According to r2SCAN meta-GGA, Hf2WO4(PO4)2 (Pbcn) has an energy offset between the first and second valence bands of 0.00 eV.

At the r2SCAN+rVV10 level, Cs2PtI4 (I4/mmm) shows an energy offset between the first and second valence bands of 0.04 eV.

At the r2SCAN+rVV10 level, Rb2PdSe2 (Immm) shows an energy offset between the first and second valence bands of 0.24 eV.

According to r2SCAN meta-GGA, NaLi2AsS4 (Pmn21) has an energy offset between the first and second valence bands of 0.12 eV.

According to r2SCAN meta-GGA, KMgP (P4/nmm) has an energy offset between the first and second valence bands of 0.00 eV.

At the r2SCAN meta-GGA level, Na2SnH2F8 (C2/m) shows an energy offset between the first and second valence bands of 0.17 eV.

At the r2SCAN meta-GGA level, CuSbS2 (C2/c) shows an energy offset between the first and second valence bands of 0.01 eV.

According to r2SCAN+rVV10, RbKAu2S2 (Amm2) has an energy offset between the first and second valence bands of 0.78 eV.

According to r2SCAN+rVV10, TlAg2SbCl6 (R-3) has an energy offset between the first and second valence bands of 0.46 eV.

At the r2SCAN+rVV10 level, CsCuHgSe2 (Cmme) shows an energy offset between the first and second valence bands of 0.13 eV.

At the r2SCAN meta-GGA level, Ca(AsF6)F (P-1) shows an energy offset between the first and second valence bands of 0.06 eV.

According to r2SCAN meta-GGA, KLi3TiO4 (P-1) has an energy offset between the first and second valence bands of 0.01 eV.

At the r2SCAN+rVV10 level, Ra2AsI (R-3m) shows an energy offset between the first and second valence bands of 0.00 eV.

According to r2SCAN+rVV10, BaSr5S6 (C2/m) has an energy offset between the first and second valence bands of 0.00 eV.

According to r2SCAN meta-GGA, NaCu2AsSe4 (I-42m) has an energy offset between the first and second valence bands of 0.08 eV.

According to r2SCAN+rVV10, AgGa2Te3I (Cm) has an energy offset between the first and second valence bands of 0.44 eV.

At the r2SCAN+rVV10 level, Na2CeSb2S6 (C2/m) shows an energy offset between the first and second valence bands of 0.29 eV.

At the r2SCAN+rVV10 level, Tl5NbS4Cl2 (Amm2) shows an energy offset between the first and second valence bands of 0.43 eV.

According to r2SCAN meta-GGA, PrWN3 (R3c) has an energy offset between the first and second valence bands of 0.62 eV.

According to r2SCAN+rVV10, C3H12F3N (Pnma) has an energy offset between the first and second valence bands of 0.00 eV.

At the r2SCAN meta-GGA level, La3ONS2 (C2/m) shows an energy offset between the first and second valence bands of 0.02 eV.

According to r2SCAN+rVV10, C13H11NO4 (P-1) has an energy offset between the first and second valence bands of 0.12 eV.

According to r2SCAN+rVV10, Na5At4Cl (I4/mmm) has an energy offset between the first and second valence bands of 0.00 eV.

At the r2SCAN+rVV10 level, Ag2RuO2F4 (C2/m) shows an energy offset between the first and second valence bands of 0.35 eV.

At the r2SCAN+rVV10 level, LiPbAuSe2 (P2/c) shows an energy offset between the first and second valence bands of 0.80 eV.

According to r2SCAN+rVV10, Rb2BaO2 (P21/c) has an energy offset between the first and second valence bands of 0.00 eV.

According to r2SCAN+rVV10, HgCdSe2 (Pmn21) has an energy offset between the first and second valence bands of 0.00 eV.

At the r2SCAN meta-GGA level, stannous metaphosphate (SnP2O6) (Cc) shows an energy offset between the first and second valence bands of 0.22 eV.

At the r2SCAN+rVV10 level, Cs2LiScCl6 (Fm-3m) shows an energy offset between the first and second valence bands of 0.00 eV.

At the r2SCAN+rVV10 level, MgHg2Te3 (Cmc21) shows an energy offset between the first and second valence bands of 0.00 eV.

At the r2SCAN meta-GGA level, K2IrCuH6 (P-3m1) shows an energy offset between the first and second valence bands of 0.00 eV.

At the r2SCAN meta-GGA level, K2In3 (I4/mmm) shows an energy offset between the first and second valence bands of 0.09 eV.